Calculated properties

According to GGA-PBEsol, Nb2As3 (space group C2/m) has a mean radius of the first coordination shell around the niobium site of 2.822 Å.